{"compound": "amorphous In-Zn oxide (In:Zn = 2:1)", "system": "O atom (bonded to 3 In; 3.64 Å from the defect) at interstitial H (charge +1; as a hydroxyl; nearest metals Zn at 2.4 Å, In at 2.6 Å, In at 2.8 Å, In at 2.9 Å and In at 3.0 Å)", "method": "r2SCAN", "remark": "not checked against measurements; a learned potential made the glass; the structure isn't a minimum in HSE06; without the cell's charged background, about 0.2 eV higher per unit of positive charge; with the core hole its sign may differ", "initial-state contribution to the O 1s binding energy shift from the average over O atoms in the defect-free film [eV]": -0.03, "ΔEB(O 1s, initial state) with respect to the same site in the defect-free cell [eV]": -0.11}
{"compound": "amorphous In-Ga-Zn-O (In:Ga:Zn = 1:3:2)", "system": "O atom (neighbours Ga at 1.85 Å (which has 4 O), Zn at 1.93 Å (4 O), In at 2.12 Å (4 O); 2.63 Å from the defect) at an O vacancy (charge +2; the missing O was bonded to 2 Ga; nearest metals Ga at 1.6 Å, Ga at 2.7 Å, Zn at 2.8 Å, Ga at 3.1 Å and In at 3.5 Å)", "method": "r2SCAN", "remark": "not checked against measurements; a learned potential made the glass; includes a lasting rearrangement of the glass; without the cell's charged background, about 0.2 eV higher per unit of positive charge; with the core hole its sign may differ", "initial-state contribution to the O 1s binding energy shift from the average over O atoms in the defect-free film [eV]": 0.18, "ΔEB(O 1s, initial state) with respect to the same site in the defect-free cell [eV]": 0.51}
{"compound": "amorphous In-Ga-Zn-O (In:Ga:Zn = 1:2:1)", "system": "O atom (of a hydroxyl; neighbours Zn at 1.98 Å (which has 4 O), Zn at 2.07 Å (4 O); H at 0.974 Å; 0.97 Å from the defect) at interstitial H (charge -1; as a hydroxyl; nearest metals Zn at 2.5 Å, Zn at 2.5 Å, Ga at 2.6 Å, Ga at 2.6 Å and Ga at 2.9 Å)", "method": "r2SCAN", "remark": "not checked against measurements; a learned potential made the glass; metals trap two of the electrons, and in HSE06 such forms are almost never as stable as charge +1; includes a lasting rearrangement of the glass; without the cell's charged background, about 0.2 eV higher per unit of positive charge; with the core hole its sign may differ", "initial-state contribution to the O 1s binding energy shift from the average over O atoms in the defect-free film [eV]": 0.04, "ΔEB(O 1s, initial state) with respect to the same site in the defect-free cell [eV]": 0.12}
{"compound": "a-InGaO (In:Ga = 1:2)", "system": "O atom (bonded to 3 In; 3.55 Å from the defect) at an O vacancy holding two H (charge +2; as one H on metal and a hydroxyl; the missing O was bonded to 3 Ga; nearest metals Ga at 1.8 Å, Ga at 2.3 Å, Ga at 2.7 Å, Ga at 3.0 Å and Ga at 3.0 Å)", "method": "r2SCAN", "remark": "not checked against measurements; a learned potential made the glass; without the cell's charged background, about 0.2 eV higher per unit of positive charge; with the core hole its sign may differ", "initial-state contribution to the O 1s binding energy shift from the average over O atoms in the defect-free film [eV]": -0.27, "ΔEB(O 1s, initial state) with respect to the same site in the defect-free cell [eV]": 0.03}
{"compound": "a-InZnO (In:Zn = 5:1)", "system": "O atom (bonded to 4 In; 3.05 Å from the defect) at an O vacancy (charge 0; the missing O was bonded to 3 In and 1 Zn; nearest metals In at 2.0 Å, In at 2.2 Å, In at 2.5 Å, Zn at 3.3 Å and In at 3.5 Å)", "method": "r2SCAN", "remark": "not checked against measurements; a learned potential made the glass; it may ionize in a larger cell; with the core hole its sign may differ", "initial-state contribution to the O 1s binding energy shift from the average over O atoms in the defect-free film [eV]": -0.17, "ΔEB(O 1s, initial state) with respect to the same site in the defect-free cell [eV]": 0.09}
{"compound": "amorphous In-Zn oxide (In:Zn = 1:2)", "system": "O atom (neighbours In at 2.06 Å (which has 4 O), In at 2.15 Å (6 O), In at 2.29 Å (6 O); 2.64 Å from the defect) at interstitial H (charge -1; as H on metal; nearest metals Zn at 1.8 Å, In at 2.0 Å, In at 2.1 Å, Zn at 2.9 Å and Zn at 2.9 Å)", "method": "r2SCAN", "remark": "not checked against measurements; a learned potential made the glass; usually not the lowest form at this charge; includes a lasting rearrangement of the glass; without the cell's charged background, about 0.2 eV higher per unit of positive charge; with the core hole its sign may differ", "initial-state contribution to the O 1s binding energy shift from the average over O atoms in the defect-free film [eV]": -0.57, "ΔEB(O 1s, initial state) with respect to the same site in the defect-free cell [eV]": -0.43}
{"compound": "amorphous In-Ga oxide (In:Ga = 1:1)", "system": "O atom (bonded to 4 In; 2.47 Å from the defect) at an O vacancy (charge +2; the missing O was bonded to 3 In and 1 Ga; nearest metals In at 2.1 Å, Ga at 2.2 Å, In at 2.3 Å, In at 2.6 Å and Ga at 3.4 Å)", "method": "r2SCAN", "remark": "not checked against measurements; a learned potential made the glass; without the cell's charged background, about 0.2 eV higher per unit of positive charge; with the core hole its sign may differ", "initial-state contribution to the O 1s binding energy shift from the average over O atoms in the defect-free film [eV]": 0.27, "ΔEB(O 1s, initial state) with respect to the same site in the defect-free cell [eV]": 0.62}
{"compound": "amorphous InGaZnO4", "system": "O atom (bonded to 2 In and 1 Ga; 3.34 Å from the defect) at an O vacancy with one H 3.4 Å away (charge -1; as H on metal; the missing O was bonded to 3 In and 1 Ga; the metals nearest to the vacant site are Ga at 1.5 Å, Zn at 1.9 Å, Ga at 2.2 Å, Zn at 3.2 Å and Ga at 3.3 Å)", "method": "r2SCAN", "remark": "not checked against measurements; a learned potential made the glass; metals trap two of the electrons, and in HSE06 such forms are almost never as stable as charge +1; without the cell's charged background, about 0.2 eV higher per unit of positive charge; with the core hole its sign may differ", "initial-state contribution to the O 1s binding energy shift from the average over O atoms in the defect-free film [eV]": -0.01, "ΔEB(O 1s, initial state) with respect to the same site in the defect-free cell [eV]": -0.18}
{"compound": "amorphous In-Ga-Zn-O (In:Ga:Zn = 1:1:4)", "system": "O atom (bonded to 2 In and 2 Zn; 4.00 Å from the defect) at an O vacancy holding one H (charge -1; as H on metal; the missing O was bonded to 1 Ga and 2 Zn; nearest metals Ga at 1.6 Å, Zn at 1.7 Å, Zn at 2.3 Å, Zn at 3.1 Å and Zn at 3.2 Å)", "method": "r2SCAN", "remark": "not checked against measurements; a learned potential made the glass; metals trap two of the electrons, and in HSE06 such forms are almost never as stable as charge +1; without the cell's charged background, about 0.2 eV higher per unit of positive charge; with the core hole its sign may differ", "initial-state contribution to the O 1s binding energy shift from the average over O atoms in the defect-free film [eV]": -0.23, "ΔEB(O 1s, initial state) with respect to the same site in the defect-free cell [eV]": -0.02}
{"compound": "a-GaZnO (Ga:Zn = 5:1)", "system": "O atom (bonded to 3 Ga; to 2 Ga without the defect; 2.85 Å from the defect) at interstitial H (charge -1; as a hydroxyl; nearest metals Ga at 2.4 Å, Ga at 2.6 Å, Ga at 2.7 Å, Zn at 3.0 Å and Ga at 3.2 Å)", "method": "r2SCAN", "remark": "not checked against measurements; a learned potential made the glass; metals trap two of the electrons; without the cell's charged background, about 0.2 eV higher per unit of positive charge; with the core hole its sign may differ", "initial-state contribution to the O 1s binding energy shift from the average over O atoms in the defect-free film [eV]": -0.35, "ΔEB(O 1s, initial state) with respect to the same site in the defect-free cell [eV]": 0.10}
{"compound": "amorphous In-Ga-Zn-O (In:Ga:Zn = 5:1:3)", "system": "O atom (bonded to 3 In and 1 Ga; to 1 In and 2 Ga without the defect; 2.55 Å from the defect) at interstitial H (charge -1; as H on metal; nearest metals Zn at 1.7 Å, Zn at 1.9 Å, In at 2.3 Å, Ga at 2.4 Å and Zn at 3.1 Å)", "method": "r2SCAN", "remark": "not checked against measurements; a learned potential made the glass; usually not the lowest form at this charge; without the cell's charged background, about 0.2 eV higher per unit of positive charge; with the core hole its sign may differ", "initial-state contribution to the O 1s binding energy shift from the average over O atoms in the defect-free film [eV]": -0.34, "ΔEB(O 1s, initial state) with respect to the same site in the defect-free cell [eV]": -0.07}
{"compound": "a-GaZnO (Ga:Zn = 1:5)", "system": "O atom (of a hydroxyl; neighbours Ga at 1.90 Å (which has 4 O), Zn at 2.08 Å (4 O), Zn at 2.26 Å (5 O); H at 1.012 Å; 1.01 Å from the defect) at interstitial H (charge +1; as a hydroxyl; nearest metals Ga at 2.4 Å, Zn at 2.4 Å, Zn at 2.5 Å, Ga at 2.6 Å and Zn at 2.7 Å)", "method": "r2SCAN", "remark": "not checked against measurements; a learned potential made the glass; without the cell's charged background, about 0.2 eV higher per unit of positive charge; with the core hole its sign may differ", "initial-state contribution to the O 1s binding energy shift from the average over O atoms in the defect-free film [eV]": 0.97, "ΔEB(O 1s, initial state) with respect to the same site in the defect-free cell [eV]": 1.27}
{"compound": "amorphous In-Ga-Zn-O (In:Ga:Zn = 3:1:1)", "system": "O atom (neighbours Ga at 1.84 Å (which has 4 O), Zn at 2.04 Å (5 O), Zn at 2.17 Å (4 O), In at 2.22 Å (4 O); 2.71 Å from the defect) at an O vacancy (charge 0; the missing O was bonded to 2 In and 2 Zn; nearest metals In at 1.6 Å, In at 1.8 Å, Zn at 2.3 Å, Zn at 2.5 Å and Zn at 3.2 Å)", "method": "r2SCAN", "remark": "not checked against measurements; a learned potential made the glass; includes a lasting rearrangement of the glass; with the core hole its sign may differ", "initial-state contribution to the O 1s binding energy shift from the average over O atoms in the defect-free film [eV]": 0.22, "ΔEB(O 1s, initial state) with respect to the same site in the defect-free cell [eV]": 0.78}
{"compound": "a-GaZnO (Ga:Zn = 1:2)", "system": "O atom (bonded to 2 Ga and 1 Zn; 3.69 Å from the defect) at interstitial H (charge +1; as a hydroxyl; nearest metals Ga at 2.2 Å, Ga at 2.4 Å, Zn at 2.5 Å, Zn at 2.7 Å and Zn at 2.9 Å)", "method": "r2SCAN", "remark": "not checked against measurements; a learned potential made the glass; without the cell's charged background, about 0.2 eV higher per unit of positive charge; with the core hole its sign may differ", "initial-state contribution to the O 1s binding energy shift from the average over O atoms in the defect-free film [eV]": 0.47, "ΔEB(O 1s, initial state) with respect to the same site in the defect-free cell [eV]": 0.29}
{"compound": "a-InZnO (In:Zn = 1:5)", "system": "O atom (bonded to 1 In and 3 Zn; 3.72 Å from the defect) at interstitial H (charge +1; as a hydroxyl; nearest metals Zn at 2.4 Å, Zn at 2.4 Å, Zn at 2.5 Å, Zn at 2.8 Å and Zn at 2.8 Å)", "method": "r2SCAN", "remark": "not checked against measurements; a learned potential made the glass; without the cell's charged background, about 0.2 eV higher per unit of positive charge; with the core hole its sign may differ", "initial-state contribution to the O 1s binding energy shift from the average over O atoms in the defect-free film [eV]": 0.62, "ΔEB(O 1s, initial state) with respect to the same site in the defect-free cell [eV]": 0.17}
{"compound": "amorphous In-Ga-Zn-O (In:Ga:Zn = 3:2:1)", "system": "O atom (bonded to 1 In, 1 Ga and 1 Zn; 3.97 Å from the defect) at interstitial H (charge -1; as a hydroxyl; nearest metals Ga at 2.5 Å, In at 2.6 Å, Zn at 2.6 Å, Zn at 3.0 Å and In at 3.1 Å)", "method": "r2SCAN", "remark": "not checked against measurements; a learned potential made the glass; it may ionize in a larger cell; metals trap two of the electrons, and in HSE06 such forms are almost never as stable as charge +1; includes a lasting rearrangement of the glass; without the cell's charged background, about 0.2 eV higher per unit of positive charge; with the core hole its sign may differ", "initial-state contribution to the O 1s binding energy shift from the average over O atoms in the defect-free film [eV]": 0.10, "ΔEB(O 1s, initial state) with respect to the same site in the defect-free cell [eV]": 0.01}
{"compound": "amorphous In-Ga-Zn-O (In:Ga:Zn = 4:1:1)", "system": "O atom (bonded to 3 In; 2.80 Å from the defect) at an O vacancy (charge 0; the missing O was bonded to 4 In; nearest metals In at 2.0 Å, In at 2.1 Å, In at 2.5 Å, In at 2.7 Å and Ga at 3.4 Å)", "method": "r2SCAN", "remark": "not checked against measurements; a learned potential made the glass; with the core hole its sign may differ", "initial-state contribution to the O 1s binding energy shift from the average over O atoms in the defect-free film [eV]": -0.16, "ΔEB(O 1s, initial state) with respect to the same site in the defect-free cell [eV]": 0.48}
{"compound": "amorphous In2O3 (a-In2O3)", "system": "O atom (bonded to 4 In; 3.75 Å from the defect) at an O vacancy (charge 0; the missing O was bonded to 3 In; nearest metals In at 1.8 Å, In at 2.0 Å, In at 2.6 Å, In at 3.5 Å and In at 3.8 Å)", "method": "r2SCAN", "remark": "not checked against measurements; a learned potential made the glass; the structure isn't a minimum in HSE06; with the core hole its sign may differ", "initial-state contribution to the O 1s binding energy shift from the average over O atoms in the defect-free film [eV]": 0.18, "ΔEB(O 1s, initial state) with respect to the same site in the defect-free cell [eV]": -0.11}
{"compound": "amorphous In-Ga-Zn-O (In:Ga:Zn = 5:1:6)", "system": "O atom (bonded to 1 In and 3 Zn; 3.49 Å from the defect) (the higher in shift of 2 such) at an O vacancy with one H 3.7 Å away (charge -1; as H on metal; the missing O was bonded to 2 In and 2 Zn; the metals nearest to the vacant site are Zn at 1.8 Å, In at 2.0 Å, Zn at 2.3 Å, In at 2.7 Å and In at 3.4 Å)", "method": "r2SCAN", "remark": "not checked against measurements; a learned potential made the glass; it may ionize in a larger cell; metals trap two of the electrons, and in HSE06 such forms are almost never as stable as charge +1; without the cell's charged background, about 0.2 eV higher per unit of positive charge; with the core hole its sign may differ", "initial-state contribution to the O 1s binding energy shift from the average over O atoms in the defect-free film [eV]": -0.05, "ΔEB(O 1s, initial state) with respect to the same site in the defect-free cell [eV]": -0.11}
{"compound": "amorphous In-Ga-Zn-O (In:Ga:Zn = 1:4:1)", "system": "O atom (bonded to 1 In, 1 Ga and 1 Zn; 3.61 Å from the defect) at interstitial H (charge +1; as a hydroxyl; nearest metals Ga at 2.2 Å, Zn at 2.4 Å, Ga at 2.7 Å, In at 2.8 Å and In at 2.9 Å)", "method": "r2SCAN", "remark": "not checked against measurements; a learned potential made the glass; without the cell's charged background, about 0.2 eV higher per unit of positive charge; with the core hole its sign may differ", "initial-state contribution to the O 1s binding energy shift from the average over O atoms in the defect-free film [eV]": 0.22, "ΔEB(O 1s, initial state) with respect to the same site in the defect-free cell [eV]": 0.29}
{"compound": "amorphous In-Ga-Zn-O (In:Ga:Zn = 1:1:2)", "system": "O atom (bonded to 1 In, 1 Ga and 1 Zn; 2.66 Å from the defect) at an O vacancy with one H 4.3 Å away (charge -1; as H on metal; the missing O was bonded to 2 In and 2 Zn; the metals nearest to the vacant site are In at 1.7 Å, Zn at 1.9 Å, Zn at 2.0 Å, Zn at 2.6 Å and Zn at 3.3 Å)", "method": "r2SCAN", "remark": "not checked against measurements; a learned potential made the glass; it may ionize in a larger cell; metals trap two of the electrons, and in HSE06 such forms are almost never as stable as charge +1; includes a lasting rearrangement of the glass; without the cell's charged background, about 0.2 eV higher per unit of positive charge; with the core hole its sign may differ", "initial-state contribution to the O 1s binding energy shift from the average over O atoms in the defect-free film [eV]": 0.31, "ΔEB(O 1s, initial state) with respect to the same site in the defect-free cell [eV]": -0.05}
{"compound": "a-InGaO (In:Ga = 1:5)", "system": "O atom (bonded to 3 Ga; 3.66 Å from the defect) at interstitial H (charge -1; as a hydroxyl; nearest metals Ga at 2.3 Å, Ga at 2.5 Å, Ga at 2.6 Å, Ga at 2.7 Å and Ga at 2.9 Å)", "method": "r2SCAN", "remark": "not checked against measurements; a learned potential made the glass; metals trap two of the electrons, and in HSE06 such forms are almost never as stable as charge +1; includes a lasting rearrangement of the glass; without the cell's charged background, about 0.2 eV higher per unit of positive charge; with the core hole its sign may differ", "initial-state contribution to the O 1s binding energy shift from the average over O atoms in the defect-free film [eV]": -0.12, "ΔEB(O 1s, initial state) with respect to the same site in the defect-free cell [eV]": -0.64}
{"compound": "amorphous In-Ga-Zn-O (In:Ga:Zn = 10:1:1)", "system": "O atom (bonded to 4 In; 2.80 Å from the defect) at an O vacancy (charge 0; the missing O was bonded to 4 In; nearest metals In at 1.8 Å, In at 2.0 Å, In at 2.4 Å, In at 2.7 Å and In at 3.9 Å)", "method": "r2SCAN", "remark": "not checked against measurements; a learned potential made the glass; with the core hole its sign may differ", "initial-state contribution to the O 1s binding energy shift from the average over O atoms in the defect-free film [eV]": 0.06, "ΔEB(O 1s, initial state) with respect to the same site in the defect-free cell [eV]": 0.15}
{"compound": "amorphous In-Zn oxide (In:Zn = 1:1)", "system": "O atom (bonded to 3 In; 3.50 Å from the defect) at interstitial H (charge -1; as a hydroxyl; nearest metals Zn at 2.5 Å, Zn at 2.7 Å, In at 2.8 Å, In at 2.8 Å and In at 3.0 Å)", "method": "r2SCAN", "remark": "not checked against measurements; a learned potential made the glass; it may ionize in a larger cell; metals trap two of the electrons, and in HSE06 such forms are almost never as stable as charge +1; without the cell's charged background, about 0.2 eV higher per unit of positive charge; with the core hole its sign may differ", "initial-state contribution to the O 1s binding energy shift from the average over O atoms in the defect-free film [eV]": -0.36, "ΔEB(O 1s, initial state) with respect to the same site in the defect-free cell [eV]": 0.14}
{"compound": "amorphous In-Ga-Zn-O (In:Ga:Zn = 2:3:1)", "system": "O atom (bonded to 4 In; 3.00 Å from the defect) at an O vacancy (charge 0; the missing O was bonded to 1 In and 2 Ga; nearest metals Ga at 1.7 Å, Ga at 1.8 Å, In at 2.6 Å, In at 3.2 Å and Zn at 3.5 Å)", "method": "r2SCAN", "remark": "not checked against measurements; a learned potential made the glass; with the core hole its sign may differ", "initial-state contribution to the O 1s binding energy shift from the average over O atoms in the defect-free film [eV]": 0.49, "ΔEB(O 1s, initial state) with respect to the same site in the defect-free cell [eV]": 0.12}
{"compound": "amorphous In-Ga-Zn-O (In:Ga:Zn = 4:2:3)", "system": "O atom (bonded to 3 In; 3.15 Å from the defect) at an O vacancy (charge 0; the missing O was bonded to 2 In and 1 Zn; nearest metals In at 1.8 Å, Zn at 2.0 Å, In at 2.1 Å, In at 3.5 Å and Ga at 3.5 Å)", "method": "r2SCAN", "remark": "not checked against measurements; a learned potential made the glass; with the core hole its sign may differ", "initial-state contribution to the O 1s binding energy shift from the average over O atoms in the defect-free film [eV]": 0.17, "ΔEB(O 1s, initial state) with respect to the same site in the defect-free cell [eV]": 0.02}
{"compound": "amorphous In-Ga oxide (In:Ga = 3:1)", "system": "O atom (bonded to 3 In and 1 Ga; 2.96 Å from the defect) at interstitial H (charge -1; as a hydroxyl; nearest metals Ga at 2.7 Å, Ga at 2.7 Å, In at 2.8 Å, In at 2.8 Å and Ga at 3.2 Å)", "method": "r2SCAN", "remark": "not checked against measurements; a learned potential made the glass; metals trap two of the electrons, and in HSE06 such forms are almost never as stable as charge +1; includes a lasting rearrangement of the glass; without the cell's charged background, about 0.2 eV higher per unit of positive charge; with the core hole its sign may differ", "initial-state contribution to the O 1s binding energy shift from the average over O atoms in the defect-free film [eV]": -0.09, "ΔEB(O 1s, initial state) with respect to the same site in the defect-free cell [eV]": -0.12}
{"compound": "amorphous Ga-Zn oxide (Ga:Zn = 2:1)", "system": "O atom (bonded to 2 Ga and 1 Zn; 2.89 Å from the defect) at an O vacancy (charge 0; the missing O was bonded to 2 Ga and 1 Zn; nearest metals Ga at 1.5 Å, Ga at 1.6 Å, Zn at 2.4 Å, Zn at 3.1 Å and Ga at 3.2 Å)", "method": "r2SCAN", "remark": "not checked against measurements; a learned potential made the glass; with the core hole its sign may differ", "initial-state contribution to the O 1s binding energy shift from the average over O atoms in the defect-free film [eV]": 0.09, "ΔEB(O 1s, initial state) with respect to the same site in the defect-free cell [eV]": -0.23}
{"compound": "a-GaZnO (Ga:Zn = 1:1)", "system": "O atom (bonded to 1 Ga and 3 Zn; 2.71 Å from the defect) at interstitial H (charge +1; as a hydroxyl; nearest metals Zn at 2.5 Å, Ga at 2.5 Å, Zn at 2.5 Å, Zn at 2.6 Å and Ga at 2.8 Å)", "method": "r2SCAN", "remark": "not checked against measurements; a learned potential made the glass; includes a lasting rearrangement of the glass; without the cell's charged background, about 0.2 eV higher per unit of positive charge; with the core hole its sign may differ", "initial-state contribution to the O 1s binding energy shift from the average over O atoms in the defect-free film [eV]": 0.29, "ΔEB(O 1s, initial state) with respect to the same site in the defect-free cell [eV]": 0.34}
{"compound": "amorphous In-Ga-Zn oxide (In:Ga:Zn = 2:1:2)", "system": "O atom (bonded to 2 In and 1 Zn; 3.06 Å from the defect) at an O vacancy (charge +2; the missing O was bonded to 2 In, 1 Ga and 1 Zn; nearest metals Ga at 1.6 Å, Zn at 1.9 Å, In at 2.5 Å, In at 2.7 Å and In at 3.3 Å)", "method": "r2SCAN", "remark": "not checked against measurements; a learned potential made the glass; includes a lasting rearrangement of the glass; without the cell's charged background, about 0.2 eV higher per unit of positive charge; with the core hole its sign may differ", "initial-state contribution to the O 1s binding energy shift from the average over O atoms in the defect-free film [eV]": -0.29, "ΔEB(O 1s, initial state) with respect to the same site in the defect-free cell [eV]": 0.16}
{"compound": "amorphous In-Ga-Zn oxide (In:Ga:Zn = 3:1:2)", "system": "O atom (bonded to 1 In, 1 Ga and 1 Zn; 2.73 Å from the defect) at an O vacancy with one H 2.1 Å away (charge -1; as H on metal; the missing O was bonded to 3 In; the metals nearest to the vacant site are In at 1.8 Å, In at 2.1 Å, In at 2.5 Å, In at 3.7 Å and In at 3.7 Å)", "method": "r2SCAN", "remark": "not checked against measurements; a learned potential made the glass; the structure isn't a minimum in HSE06; it may ionize in a larger cell; metals trap two of the electrons, and in HSE06 such forms are almost never as stable as charge +1; without the cell's charged background, about 0.2 eV higher per unit of positive charge; with the core hole its sign may differ", "initial-state contribution to the O 1s binding energy shift from the average over O atoms in the defect-free film [eV]": -0.23, "ΔEB(O 1s, initial state) with respect to the same site in the defect-free cell [eV]": 0.11}
{"compound": "amorphous Ga2O3", "system": "O atom (bonded to 3 Ga; 3.63 Å from the defect) at interstitial H (charge +1; as a hydroxyl; nearest metals Ga at 2.4 Å, Ga at 2.5 Å, Ga at 2.7 Å, Ga at 3.0 Å and Ga at 3.5 Å)", "method": "r2SCAN", "remark": "not checked against measurements; a learned potential made the glass; includes a lasting rearrangement of the glass; without the cell's charged background, about 0.2 eV higher per unit of positive charge; with the core hole its sign may differ", "initial-state contribution to the O 1s binding energy shift from the average over O atoms in the defect-free film [eV]": -0.12, "ΔEB(O 1s, initial state) with respect to the same site in the defect-free cell [eV]": -0.04}